Formula; Case; Functional; Remark; Result
pristine am-InGaZnO4 surface; "surface O atom (bonded to Ga and In, and to Cl of the adsorbate; 0.1 Å above the adsorbate-free surface's top heavy atom) beside reacted ClF3 (split into ClF2 (on In and O) and F (on Zn)), adsorbed at an areal density of 0.86/nm²"; r2SCAN ΔSCF on r2SCAN+rVV10 geometries; "its lab check passed, but had no case like this; one small patch, and a learned potential made the glass; other products may be lower"; initial-state contribution to the O 1s core-level shift relative to the substrate peak 3.22 eV
amorphous SiO2 bearing 4.1 OH groups per square nanometer; "C atom (in a molecule with no bond to the surface; bonded to H, 2 C and Ru; C-C 1.43 to 1.52 Å, C-Ru 2.18 Å; one of 4 alike) of intact adsorbed (benzene)(1,3-cyclohexadiene)ruthenium, adsorbed at an areal density of 0.69/nm²"; PBEsol ΔSCF on r2SCAN+rVV10 geometries; "its lab check passed, but had no case like this; one small patch, and a learned potential made the glass; the surface is metastable, as it has a lower form"; C 1s BE (vs. E_vac of the adsorbate-free surface, one-point calibration to experiment) 289.47 eV